Simulation summary

ThAl2 (P6/mmm); r2SCAN meta-GGA; majority-minus-minority spin polarisation of the current 0.00 %; minimum directional plasma frequency 1.94 eV; ħω_p (largest principal component) 2.28 eV; product of bulk resistivity and electron mean free path 57.3 10⁻¹⁶ Ω m²; ρλ along the best axis 52.8 10⁻¹⁶ Ω m²; worst-axis ρλ product 68.9 10⁻¹⁶ Ω m²
NaCa2YO4 (I41/amd); r2SCAN meta-GGA; atomic volume 13.7 A^3/atom